DFT results

orthorhombic WSnO4 (biaxially strained by -1.2% in the (010) plane) was studied in DFT (r2SCAN), where its distance from Sn to its farthest first-shell neighbor equals 2.362 Å and its out-of-plane strain ε⊥ for the (010) orientation equals 0.656 %. Within DFT-PBEsol, Sn2SiGeO8 (Pmmm) is found to have a distance from Sn to its farthest first-shell neighbor of 2.056 Å. Within DFT-PBEsol, SnGe5Si10 (No. 1) (-2.4% uniaxial strain parallel to [010]) is found to have a distance from Sn to its farthest first-shell neighbor of 2.555 Å and a mean lateral strain ε_lat of 0.515 %. Ag5CuSn2 (Immm) (+1.6% biaxial strain in the (010) plane) was studied in DFT-PBE, where its distance from Sn to its farthest first-shell neighbor equals 3.671 Å and its out-of-plane strain ε⊥ for the (010) orientation equals -1.694 %. CdSbSnI (Pmmn) (at 1.5 GPa) was studied in PBE+D3(BJ), where its distance from Sn to its farthest first-shell neighbor equals 3.413 Å and its relative change in volume ΔV/V0 equals -4.121 %. Ge2SnSiO8 (Immm) (-1.6% biaxial strain in the (010) plane) was studied in DFT-PBEsol, where its distance from Sn to its farthest first-shell neighbor equals 2.015 Å and its out-of-plane strain ε⊥ for the (010) orientation equals 0.641 %. SnGe2O6 (C222) (at 4 GPa) was studied in DFT (r2SCAN), where its distance from Sn to its farthest first-shell neighbor equals 1.916 Å and its relative change in volume ΔV/V0 equals -5.263 %. Pt3Zn3Sn2 (Pm) (+1.6% uniaxial strain along [010]) was studied in DFT-PBE, where its distance from Sn to its farthest first-shell neighbor equals 3.072 Å and its mean lateral strain ε_lat equals -0.750 %. Within DFT-PBE, Cd2SnMgO4 (No. 25) is found to have a distance from Sn to its farthest first-shell neighbor of 2.255 Å. Within DFT (r2SCAN), Pb3GeSn2 (No. 44) (biaxially strained by +3% in the (010) plane) is found to have a distance from Sn to its farthest first-shell neighbor of 2.967 Å and an out-of-plane strain ε⊥ for the (010) orientation of -1.855 %. SnSiGe2 (No. 8) (+2% uniaxial strain parallel to [100]) was studied in DFT (LDA), where its distance from Sn to its farthest first-shell neighbor equals 2.642 Å and its mean lateral strain ε_lat equals -0.398 %. Sn7Si3 (No. 44) was studied in DFT-PBEsol, where its distance from Sn to its farthest first-shell neighbor equals 3.196 Å. Sn3GeO8 (No. 71) (-1.5% uniaxial strain parallel to [010]) was studied in DFT-PBE, where its distance from Sn to its farthest first-shell neighbor equals 2.110 Å and its mean lateral strain ε_lat equals 0.225 %. SnWO5 (No. 9) (-1% uniaxial strain parallel to [010]) was studied in DFT (r2SCAN), where its distance from Sn to its farthest first-shell neighbor equals 2.241 Å and its mean lateral strain ε_lat equals 0.267 %. eta-AuSn4 (Ccce) (+1.5% biaxial strain in the (010) plane) was studied in DFT (r2SCAN), where its distance from Sn to its farthest first-shell neighbor equals 3.074 Å and its out-of-plane strain ε⊥ for the (010) orientation equals -1.947 %. Within rev-vdW-DF2, a two-dimensional (2D) nanosheet of SnGeSe2 (in-plane strain: +2.4%, biaxial) (remark: doubtful) is found to have a distance from Sn to its farthest first-shell neighbor of 2.805 Å. ZnB4Sn (No. 47) (at a pressure of 4 GPa) was studied in DFT-PBEsol, where its distance from Sn to its farthest first-shell neighbor equals 2.586 Å and its relative change in volume ΔV/V0 equals -2.893 %. SnBi (No. 64) was studied in DFT-PBE, where its distance from Sn to its farthest first-shell neighbor equals 3.677 Å. Within DFT-PBEsol, beta-tin monosulfide (No. 63) (biaxially strained by -1.5% in the (100) plane) is found to have a distance from Sn to its farthest first-shell neighbor of 2.858 Å. SnGe (No. 53) was studied in DFT (r2SCAN), where its distance from Sn to its farthest first-shell neighbor equals 2.822 Å. Within r2SCAN+rVV10, SnO (Pmn21) (-3% biaxial strain in the (010) plane) is found to have a distance from Sn to its farthest first-shell neighbor of 2.127 Å and an out-of-plane strain ε⊥ for the (010) orientation of 0.978 %. monoclinic dicopper tin trisulfide (-2.4% uniaxial strain parallel to [010]) was studied in DFT (LDA), where its distance from Sn to its farthest first-shell neighbor equals 2.496 Å and its mean lateral strain ε_lat equals 0.808 %. Pb4SnSeTe4 (No. 44) (-1.2% uniaxial strain parallel to [001]) was studied in DFT-PBE, where its distance from Sn to its farthest first-shell neighbor equals 3.241 Å and its mean lateral strain ε_lat equals 0.292 %. Within PBE+D3(BJ), VSnS3Se (P21/m) (-1.5% uniaxial strain along [001]) is found to have a distance from Sn to its farthest first-shell neighbor of 2.713 Å and a mean lateral strain ε_lat of 0.256 %. Within DFT-PBEsol, Sn3GeSi8 (No. 8) (+1% uniaxial strain parallel to [010]) is found to have a distance from Sn to its farthest first-shell neighbor of 2.617 Å and a mean lateral strain ε_lat of -0.237 %. Within DFT (r2SCAN), Ag3Cu3Sn2 (No. 6) (+2% uniaxial strain parallel to [001]) is found to have a distance from Sn to its farthest first-shell neighbor of 3.175 Å and a mean lateral strain ε_lat of -0.767 %. Within rev-vdW-DF2, SnGeSeTe (No. 31) (biaxially strained by -1.5% in the (010) plane) is found to have a distance from Sn to its farthest first-shell neighbor of 2.856 Å and an out-of-plane strain ε⊥ for the (010) orientation of 0.855 %. Within PBE+D3(BJ), Sn4Se3S5 (No. 8) (biaxially strained by +0.75% in the (001) plane) is found to have a distance from Sn to its farthest first-shell neighbor of 2.715 Å and an out-of-plane strain ε⊥ for the (001) orientation of -0.784 %. cadmium metastannate (CdSnO3) (No. 12) (biaxially strained by -1% in the (001) plane) was studied in DFT (r2SCAN), where its distance from Sn to its farthest first-shell neighbor equals 2.116 Å and its out-of-plane strain ε⊥ for the (001) orientation equals 0.551 %. Within DFT-PBE, SnGe13 (Cm) (-1% biaxial strain in the (010) plane) is found to have a distance from Sn to its farthest first-shell neighbor of 2.639 Å and an out-of-plane strain ε⊥ for the (010) orientation of 0.540 %. Sn2GeSi3N8 (Pm) (+2.4% biaxial strain in the (001) plane) was studied in DFT-PBEsol, where its distance from Sn to its farthest first-shell neighbor equals 2.057 Å and its out-of-plane strain ε⊥ for the (001) orientation equals -1.913 %. SnSTe (P21/m) (+1% biaxial strain in the (010) plane) was studied in PBE+D3(BJ), where its distance from Sn to its farthest first-shell neighbor equals 2.982 Å and its out-of-plane strain ε⊥ for the (010) orientation equals -0.857 %.